When AuBa$_3$H$_5$ [P6$_3$/mmc, #194] is calculated with DFT (r2SCAN), the ρ$_{calc}$ is 5.62 g/cm3, the energy above the convex hull of competing phases is 60 meV/atom and the E$_{coh}$ is 2.96 eV per atom.
When BiBr3 [C2/m] is calculated with HSE06+D3, the theoretical VBM–CBM gap is 3.43 eV.
We ran r2SCAN solubility by mass action in a pair-diffusion simulation on 20 nm P-doped Si (7×10²⁰ cm⁻³) on In-doped Si (1×10¹⁸ cm⁻³) after annealing at 1250 °C for 0.005 s and found that its active surface dopant concentration N$_s$ is 33.4 10¹⁹ cm⁻³.
We ran r2SCAN on Nb-doped MoS$_2$ (10^20.7 cm⁻³) grown at 1100 °C with an anion share of 0.8 and found that its log₁₀ of the valence-band hole concentration in cm⁻³ is 20.70, its acceptor energy level is 0.0980 eV, its log10 of the solubility limit in cm⁻³ is 20.88 and its chemical-potential supersaturation is -0.139 eV.
We ran r2SCAN+rVV10, against HSE06's band edges on an antimony-for-tellurium substitution ($\mathrm{Sb_{Te}}$) in KLiTe [P4/nmm, #129] and found that its donor ionization energy ΔE$_D$ from the conduction band edge is 3.02 eV, its height of the impurity acceptor level above the valence-band edge is 1.30 eV and its depth of the defect's deepest level from the nearer band edge is 1.30 eV.
When Li2PbZn3Cl12 [P-31m] is calculated with G0W0 from r2SCAN, the theoretical G₀W₀ quasiparticle band gap is 3.78 eV.
We ran DFT (PBE) on GeS$_2$Th$_3$ [I4/mmm, #139] and found that its net magnetization is 0.00 μB/atom.
When Na10Ba2O7 [P-3m1] is calculated with DFT (r2SCAN), the ρ$_{calc}$ is 3.49 g/cm3, the energy above the convex hull of competing phases is 1 meV/atom and the E$_{coh}$ is 3.48 eV per atom.